{"compound": "a free-standing (011) film of 4 cation layers cut from polar orthorhombic (Pca21) HfO2", "system": "polar axis c, 1×2 cell, with 1 × (O²⁻ added on the positive face and O²⁻ taken off on the negative face) per 74 Å² cell, faces named by its polarization as cut", "method": "r²SCAN+rVV10", "remark": "not checked against measurements; the film left that phase as it relaxed, and what it became depends on the search", "separation of cation layers 1 and 2 (layer 1 at the face with positive polarization charge) [Å]": 1.013, "separation of cation layers 2 and 3 (layer 1 at the face with positive polarization charge) [Å]": 2.473, "separation of cation layers 3 and 4 (layer 1 at the face with positive polarization charge) [Å]": 1.324}
{"compound": "vacuum-separated ZrO₂ (111) slab containing 5 cation planes and constructed from the non-centrosymmetric orthorhombic structure (space group Pca2_1)", "system": "c as the polar axis, uptake of 3 H₂O per surface in a 46 Å² cell", "method": "r²SCAN+rVV10", "remark": "not checked against measurements", "separation of cation layers 1 and 2 (layer 1 at the face with positive polarization charge) [Å]": 3.002, "separation of cation layers 2 and 3 (layer 1 at the face with positive polarization charge) [Å]": 2.993, "separation of cation layers 3 and 4 (layer 1 at the face with positive polarization charge) [Å]": 2.985, "separation of cation layers 4 and 5 (layer 1 at the face with positive polarization charge) [Å]": 2.976}
{"compound": "vacuum-separated Hf₀.₅Zr₀.₅O₂ (110) slab containing 8 cation planes and constructed from the non-centrosymmetric orthorhombic structure (space group Pca2_1)", "system": "polar c axis, layer-by-layer Hf/Zr ordering, 5 adsorbed H₂O per face per 37 Å² surface unit cell", "method": "r²SCAN+rVV10", "remark": "not checked against measurements", "cation sublattice layer spacing L1–L2 (L1 at the surface, both faces averaged) [Å]": 1.613, "cation sublattice layer spacing L2–L3 (L1 at the surface, both faces averaged) [Å]": 2.036, "cation sublattice layer spacing L3–L4 (L1 at the surface, both faces averaged) [Å]": 1.601, "cation sublattice layer spacing L4–L5 (L1 at the surface, both faces averaged) [Å]": 2.043}
{"compound": "a free-standing (0001) film of 8 cation layers cut from α (corundum, R-3c) Ga2O3", "system": "indexed on a 5.0 × 5.0 × 13.4 Å cell, bare", "method": "r²SCAN+rVV10", "remark": "not checked against measurements", "cation sublattice layer spacing L1–L2 (L1 at the surface, both faces averaged) [Å]": 1.780, "cation sublattice layer spacing L2–L3 (L1 at the surface, both faces averaged) [Å]": 2.301, "cation sublattice layer spacing L3–L4 (L1 at the surface, both faces averaged) [Å]": 2.258, "cation sublattice layer spacing L4–L5 (L1 at the surface, both faces averaged) [Å]": 2.223}
{"compound": "unsupported (111) thin film of brookite-phase TiO₂ with 4 cation layers", "system": "Miller indices referred to a 9.2 × 5.4 × 5.1 Å cell, clean surface", "method": "r²SCAN+rVV10", "remark": "not checked against measurements", "cation sublattice layer spacing L1–L2 (L1 at the surface, both faces averaged) [Å]": 3.443, "cation sublattice layer spacing L2–L3 (L1 at the surface, both faces averaged) [Å]": 3.477}
{"compound": "isolated slab of 6 cation layers cleaved from bulk rutile SnO₂ (P42/mnm) along the (100) plane", "system": "2×1 cell, with 1 × (O replaced by 2 Cl) on each face per 30 Å² cell", "method": "r²SCAN+rVV10", "remark": "not checked against measurements", "cation sublattice layer spacing L1–L2 (L1 at the surface, both faces averaged) [Å]": 2.392, "cation sublattice layer spacing L2–L3 (L1 at the surface, both faces averaged) [Å]": 2.383, "cation sublattice layer spacing L3–L4 (L1 at the surface, both faces averaged) [Å]": 2.380}